Relaxed structures from a DFT study of a free-standing (100) film of 6 cation layers cut from polar orthorhombic (Pca21) Hf0.5Zr0.5O2; polar axis c, Hf and Zr in alternate planes, 1×2 cell, bare, doped with 2 Ga for Hf and 1 O vacancy per 51 Å² cell

They can include metastable forms, forms that only their symmetry keeps from distorting, and reference structures, such as a clean host or a free molecule. Many lattices were held, and may come from another functional. Learned potentials proposed many of the starting structures, and made any amorphous part.

A film (2 Ga, 10 Hf, 47 O and 12 Zr atoms), relaxed in r2SCAN+rVV10:
71
Lattice="5.0387 0 0 0 10.1229 0 0 0 29.2" pbc="T T F"
O 4.849 0.596 7.006
O 4.847 5.635 6.978
O 2.341 8.003 7.138
O 2.337 2.931 7.191
Zr 1.078 4.392 7.874
Zr 1.094 9.456 7.862
Hf 3.63 1.744 8.147
Hf 3.632 6.817 8.097
O 4.896 8.228 8.747
O 4.895 3.162 8.795
O 2.49 0.253 9.03
O 2.5 5.319 9.017
O 5.015 0.564 9.641
O 5.026 5.625 9.603
O 2.653 2.647 9.939
O 2.66 7.722 9.852
Zr 3.927 4.154 10.524
Zr 3.924 9.196 10.53
Hf 1.425 6.47 10.813
Hf 1.389 1.403 10.877
O 0.172 7.951 11.443
O 0.089 2.867 11.523
O 2.467 4.943 11.776
O 2.5 10.034 11.783
O 5.01 5.335 12.223
O 5.025 0.236 12.268
O 2.397 7.37 12.497
O 2.281 2.265 12.652
Zr 1.048 3.845 13.207
Zr 1.113 8.836 13.201
Hf 3.588 1.036 13.534
Hf 3.567 6.08 13.524
O 4.854 7.588 14.188
O 4.932 2.488 14.314
O 2.647 4.439 14.348
O 2.66 9.574 14.384
O 0.025 5.004 14.913
O 0.106 10.04 14.884
O 2.534 7.03 15.088
O 2.667 1.853 15.335
Ga 0.92 1.414 15.599
Zr 3.857 8.534 15.804
Ga 1.169 6.087 15.912
Zr 3.682 3.617 16.065
O 0.084 7.246 16.899
O 0.113 2.287 16.99
O 2.296 5.036 16.959
O 2.644 7.883 17.506
O 4.663 9.76 17.481
O 4.74 4.736 17.658
O 2.764 2.645 17.775
Hf 3.585 6.264 18.38
Zr 1.032 8.629 18.52
Hf 3.876 1.196 18.596
Zr 1.214 3.721 18.569
O 2.219 0.079 19.05
O 2.522 4.979 19.52
O 4.981 7.224 19.524
O 0.255 2.218 19.6
O 2.484 7.437 20.145
O 4.962 9.803 20.18
O 2.824 2.188 20.411
O 0.179 4.645 20.411
Hf 1.38 0.925 21.02
Hf 1.459 5.963 21.167
Zr 3.941 8.392 21.202
Zr 4.024 3.409 21.405
O 2.57 9.702 21.905
O 0.254 2.096 22.222
O 2.72 4.801 22.179
O 0.17 7.194 22.155
